Computed values

## In3YMg2 in Cmmm, no. 65, (100) surface, 4.5 Å film
MS0 results
remark: doubtful: it includes the strain energy of another functional's geometry
surface energy: 0.87 J m⁻²

## Hf8CN7 in P2/m, neutral N vacancy (site 1 of 5), 32-atom cell
r2SCAN-L results
electronic DOS in a window of about ±0.4 eV centered on the Fermi energy: 0.251 states/eV per atom

## MoZr2HfC4 in R3m, no. 160, (11-20) surface, 8.1 Å film
MACE-MPA-0 (machine-learned potential) results
surface energy: 2.79 J m⁻²

## cubic aluminium arsenide, substitutional Fe impurity at the Al site (Fe_Al), 1 in 27
optB88-vdW+U results
total magnetization of the cell: 5.004 μ_B
maximum local spin moment: 3.723 μ_B

## ordered Si0.375Ge0.625O2 in P1, no. 1
HSE06 results
computed band gap Eg: 5.91 eV

## Ag2AlInSe4 in C2
HSE06 results
energy of mixing ΔE_mix (reference states: AgInSe2 and AgAlSe2, both in space group I-42d): 0.757 meV per atom

## CoVAs in Pnma, no. 62, (001) surface, 3.4 Å film
PBEsol results
remark: doubtful
magnetic moment: 0.06 Bohr magnetons per atom

## W3V4 in I4/mmm, no. 139, (101) surface, 9.1 Å film
v2-sregTM results
work function: 4.10 eV

## PtSeTe in P-3m1, no. 164, neutral Te-on-Pt antisite (Te_Pt) (next to 3 Se and 3 Te), 36-atom cell
r2SCAN+SOC results
electronic DOS in a window of about ±0.4 eV centered on the Fermi energy: 0.340 states/eV per atom

## hexagonal potassium lithium sulphate, substitutional P impurity at the O site (P_O) (2-fold site), 1 in 24
vdW-DF-cx results
total magnetization of the cell: 1 μ_B
maximum local spin moment: 0.776 μ_B

## Na2FrSbS4 in I-42m, no. 121
TASK results
average electron effective mass: 1.54 m₀

## ordered CaIn0.5Ga0.5N in P4mm, no. 99, substitutional Sn impurity at the Ga site (Sn_Ga), 1 in 4
r2SCAN results
lattice parameter along the a axis: 3.637 Å
unit-cell parameter c: 7.878 Å
average nearest-neighbor distance at the doped site: 2.017 Å
relative change in mean atomic volume: 1.974 %